{"formula": "Cs2Y2S3Te", "sg": "P3m1", "case": "biaxial ε∥ = -3%, (0001) plane", "xc": "r²SCAN", "ΔE vs. the undeformed cell [meV/atom]": 15.80, "mean in-plane stress (negative in compression) [GPa]": -2.799}
{"formula": "TiMnCoSn", "sg": "F-43m", "case": "+3% (001) biaxial strain, out-of-plane dimension fixed", "xc": "PET-OMat-S (machine-learned potential)", "ΔE vs. the undeformed cell [meV/atom]": 27.58, "mean in-plane stress (negative in compression) [GPa]": 9.771}
{"formula": "B3As2Sb", "sg": "I-4m2", "case": "+2% (001) biaxial strain, out-of-plane dimension fixed", "xc": "r²SCAN", "ΔE vs. the undeformed cell [meV/atom]": 11.14, "mean in-plane stress (negative in compression) [GPa]": 5.707}
{"formula": "Pb3SnSTe3", "sg": "R3m", "case": "+2% [0001] uniaxial strain", "xc": "r2SCAN+rVV10", "ΔE vs. the undeformed cell [meV/atom]": 1.556, "axial stress under uniaxial loading (tensile positive) [GPa]": 0.733}
{"formula": "elemental silicon-III", "case": "+1.5% [001] uniaxial strain", "xc": "SG4", "ΔE vs. the undeformed cell [meV/atom]": 1.990, "axial stress under uniaxial loading (tensile positive) [GPa]": 2.303}
{"formula": "Cs2HgClBr3", "sg": "Immm", "case": "+1% (100) biaxial strain, out-of-plane dimension fixed", "xc": "DFT-LDA", "ΔE vs. the undeformed cell [meV/atom]": 1.121, "mean in-plane stress (negative in compression) [GPa]": 0.498}
{"formula": "Al2GeS", "sg": "I-42d", "case": "biaxial ε∥ = -1.5%, (110) plane", "xc": "GGA-PBEsol", "ΔE vs. the undeformed cell [meV/atom]": 4.226, "mean in-plane stress (negative in compression) [GPa]": -2.089}
{"formula": "hexagonal-diamond Ge", "sg": "P63/mmc", "case": "+2.4% biaxial strain in the (0001) plane", "xc": "GFN1-xTB (tight binding)", "ΔE vs. the undeformed cell [meV/atom]": 11.69, "mean in-plane stress (negative in compression) [GPa]": 2.994}
{"formula": "TaRuCo", "sg": "P63/mmc", "case": "+3% uniaxial strain along [0001], other dimensions held", "xc": "MACE-MPA-0 (machine-learned potential)", "ΔE vs. the undeformed cell [meV/atom]": 16.32, "axial stress under uniaxial loading (tensile positive) [GPa]": 11.77}
{"formula": "SnGe3S4", "sg": "Pm", "case": "+2.4% biaxial strain in the (001) plane, other dimensions held", "xc": "rVV10", "ΔE vs. the undeformed cell [meV/atom]": 7.188, "mean in-plane stress (negative in compression) [GPa]": 1.940}
{"formula": "high-pressure clinoenstatite (MgSiO3)", "sg": "C2/c", "case": "-1.5% biaxial strain in the (001) plane", "xc": "rigid-ion Morse (force field)", "ΔE vs. the undeformed cell [meV/atom]": 2.675, "mean in-plane stress (negative in compression) [GPa]": -2.723}
{"formula": "PbSi5", "sg": "C2/m", "case": "biaxial ε∥ = +2.4%, (001) plane", "xc": "PET-OMAD-S (machine-learned potential)", "ΔE vs. the undeformed cell [meV/atom]": 11.16, "mean in-plane stress (negative in compression) [GPa]": 3.256}
{"formula": "MgAlIn2", "sg": "I-4m2", "case": "biaxial ε∥ = -3%, (001) plane", "xc": "DFT-LDA", "remark": "doubtful", "ΔE vs. the undeformed cell [meV/atom]": 5.399}
{"formula": "cinnabar-type HgSe", "sg": "P3221", "case": "-1.5% biaxial strain in the (11-20) plane", "xc": "rVV10", "ΔE vs. the undeformed cell [meV/atom]": 2.137, "mean in-plane stress (negative in compression) [GPa]": -0.846}
{"formula": "PbGe8Si3", "sg": "P3m1", "case": "+1.5% [1-100]/[11-20] shear strain", "xc": "WC", "ΔE vs. the undeformed cell [meV/atom]": 0.234, "shear stress [GPa]": 0.381}
{"formula": "GaAl2P2As", "sg": "P3m1", "case": "biaxial ε∥ = +1.5%, (0001) plane", "xc": "CHGNet 0.3.0 (machine-learned potential)", "ΔE vs. the undeformed cell [meV/atom]": 2.210, "mean in-plane stress (negative in compression) [GPa]": 1.090}
{"formula": "InGaAl2O6", "sg": "R-3", "case": "+1% [0001] uniaxial strain", "xc": "PET-OMAD-S (machine-learned potential)", "ΔE vs. the undeformed cell [meV/atom]": 0.812, "axial stress under uniaxial loading (tensile positive) [GPa]": 2.416}
{"formula": "Na2TaBiO6", "sg": "R3", "case": "biaxial ε∥ = +0.8%, (10-10) plane", "xc": "r²SCAN", "ΔE vs. the undeformed cell [meV/atom]": 1.283, "mean in-plane stress (negative in compression) [GPa]": 2.061}
{"formula": "zincblende indium(III) phosphide", "sg": "F-43m", "case": "biaxial ε∥ = +1%, (110) plane", "xc": "DFT-LDA", "ΔE vs. the undeformed cell [meV/atom]": 2.110, "mean in-plane stress (negative in compression) [GPa]": 1.344}
{"formula": "GeSi6C", "sg": "P3m1", "case": "+1.5% biaxial strain in the (0001) plane", "xc": "GFN1-xTB (tight binding)", "ΔE vs. the undeformed cell [meV/atom]": 5.359, "mean in-plane stress (negative in compression) [GPa]": 2.945}
{"formula": "MgCd2ZnO4", "sg": "R3m", "case": "+1.8% [0001]/[11-20] shear strain", "xc": "DFT-LDA", "ΔE vs. the undeformed cell [meV/atom]": 0.196, "shear stress [GPa]": 0.267}
{"formula": "1T-platinum(IV) sulfide", "case": "+2.25% [1-100]/[0001] shear strain", "xc": "rev-vdW-DF2", "ΔE vs. the undeformed cell [meV/atom]": 1.011, "shear stress [GPa]": 0.779}
{"formula": "rutile HfO2", "sg": "P42/mnm", "case": "+2% biaxial strain in the (001) plane", "xc": "PET-OMat-S (machine-learned potential)", "ΔE vs. the undeformed cell [meV/atom]": 11.03, "mean in-plane stress (negative in compression) [GPa]": 6.764}
{"formula": "ZrTi2Ni3Si3", "sg": "P3m1", "case": "+3% (0001) biaxial strain, out-of-plane dimension fixed", "xc": "DFT-LDA", "ΔE vs. the undeformed cell [meV/atom]": 30.98, "mean in-plane stress (negative in compression) [GPa]": 10.87}
{"formula": "CdSnS2", "sg": "C2/m", "case": "+1.2% biaxial strain in the (001) plane", "xc": "r²SCAN", "ΔE vs. the undeformed cell [meV/atom]": 2.273, "mean in-plane stress (negative in compression) [GPa]": 1.333}
{"formula": "SrCaBi4O8", "sg": "Cm", "case": "biaxial ε∥ = -1.2%, (100) plane", "xc": "PET-OMAD-S+D3(BJ) (machine-learned potential)", "ΔE vs. the undeformed cell [meV/atom]": 1.199, "mean in-plane stress (negative in compression) [GPa]": -1.060}
{"formula": "NaRhS2", "sg": "P-3m1", "case": "+2% uniaxial strain along [11-20], other dimensions held", "xc": "r2SCAN+D3(BJ)-ATM", "ΔE vs. the undeformed cell [meV/atom]": 3.541, "axial stress under uniaxial loading (tensile positive) [GPa]": 3.206}
{"formula": "MgCdSSe", "sg": "R3m", "case": "biaxial ε∥ = -1.5%, (0001) plane", "xc": "GGA-PBEsol", "ΔE vs. the undeformed cell [meV/atom]": 3.537, "mean in-plane stress (negative in compression) [GPa]": -1.408}
{"formula": "Sr3Ti2ZrO9", "sg": "P-3m1", "case": "biaxial ε∥ = +1.2%, (0001) plane", "xc": "GGA-PBEsol", "ΔE vs. the undeformed cell [meV/atom]": 3.669, "mean in-plane stress (negative in compression) [GPa]": 3.873}
{"formula": "Ga4BAs5", "sg": "I-4m2", "case": "-2% [100] uniaxial strain", "xc": "GFN1-xTB (tight binding)", "ΔE vs. the undeformed cell [meV/atom]": 2.777, "axial stress under uniaxial loading (tensile positive) [GPa]": -2.104}
{"formula": "TaPd2Ni", "sg": "P4/mmm", "case": "biaxial ε∥ = -1.2%, (001) plane", "xc": "PET-OMat-S (machine-learned potential)", "ΔE vs. the undeformed cell [meV/atom]": 2.718, "mean in-plane stress (negative in compression) [GPa]": -2.779}
{"formula": "HfRuI6", "sg": "P-31m", "case": "biaxial ε∥ = +0.75%, (0001) plane", "xc": "PET-MAD-S 1.6+D3(BJ) (machine-learned potential)", "ΔE vs. the undeformed cell [meV/atom]": 0.392, "mean in-plane stress (negative in compression) [GPa]": 0.229}